DFT results

At the r2SCAN meta-GGA level, Y₂ScCBi (space group No. 123) shows a nearest neighbours (Sc–C) of 2.29 Å, a nearest neighbours (Y–C) of 2.46 Å and a nearest neighbours (Y–Bi) of 3.36 Å.
According to r2SCAN meta-GGA, Ta₃Mo₂Mn (space group No. 65) has a nearest neighbours (Ta–Mn) of 2.67 Å and a nearest neighbours (Ta–Mo) of 2.73 Å.
According to r2SCAN meta-GGA, TiRh₂Cu (space group No. 123) has a nearest neighbours (Rh–Cu) of 2.63 Å and a nearest neighbours (Ti–Rh) of 2.63 Å.
According to r²SCAN+U, LiCr(PO₄)(OH) (space group No. 2) has a nearest neighbours (H–O) of 0.98 Å, a nearest neighbours (P–O) of 1.53 Å, a nearest neighbours (Cr–O) of 1.95 Å and a nearest neighbours (Li–O) of 1.97 Å.
At the r2SCAN meta-GGA level, Y12Cu5Bi (space group Immm) shows a nearest neighbours (Cu–Cu) of 2.45 Å, a nearest neighbours (Y–Cu) of 2.74 Å and a nearest neighbours (Y–Bi) of 3.46 Å.
At the r2SCAN meta-GGA level, LaAg10Al2 (space group Fmmm) shows a nearest neighbours (Ag–Ag) of 2.70 Å, a nearest neighbours (Ag–Al) of 2.70 Å and a nearest neighbours (La–Ag) of 3.31 Å.
According to r2SCAN meta-GGA, CaAg₄Bi (space group No. 216) has a nearest neighbours (Ag–Ag) of 2.82 Å, a nearest neighbours (Ca–Ag) of 3.32 Å and a nearest neighbours (Ag–Bi) of 3.33 Å.
At the r2SCAN meta-GGA level, RaSeF6 (space group R-3m) shows a nearest neighbours (Se–F) of 1.94 Å and a nearest neighbours (Ra–F) of 2.87 Å.
At the r2SCAN meta-GGA level, HgZnS₂ (space group No. 33) shows a nearest neighbours (Zn–S) of 2.33 Å and a nearest neighbours (Hg–S) of 2.56 Å.
At the r2SCAN meta-GGA level, Ba2Pa2O7 (space group Imma) shows a nearest neighbours (Pa–O) of 2.10 Å and a nearest neighbours (Ba–O) of 2.57 Å.
At the r2SCAN meta-GGA level, Ca₂Mg₃Zn₃Ge₃ (space group No. 189) shows a nearest neighbours (Zn–Ge) of 2.54 Å, a nearest neighbours (Mg–Ge) of 2.68 Å and a nearest neighbours (Ca–Ge) of 3.24 Å.
At the r2SCAN meta-GGA level, D022 Pd₃In shows a nearest neighbours (Pd–In) of 2.79 Å and a nearest neighbours (Pd–Pd) of 2.79 Å.
At the r2SCAN meta-GGA level, Ti₂ZnGe₃ (space group No. 38) shows a nearest neighbours (Zn–Ge) of 2.60 Å and a nearest neighbours (Ti–Ge) of 2.62 Å.
According to r2SCAN meta-GGA, TaNbRh₂ (space group No. 123) has a nearest neighbours (Ta–Rh) of 2.77 Å and a nearest neighbours (Nb–Rh) of 2.80 Å.
According to r2SCAN meta-GGA, Sc₂Ir₅Sb (space group No. 55) has a nearest neighbours (Sc–Ir) of 2.69 Å, a nearest neighbours (Ir–Sb) of 2.71 Å and a nearest neighbours (Ir–Ir) of 2.74 Å.
At the r2SCAN meta-GGA level, La2AgN (space group Cmcm) shows a nearest neighbours (La–N) of 2.54 Å and a nearest neighbours (Ag–Ag) of 2.99 Å.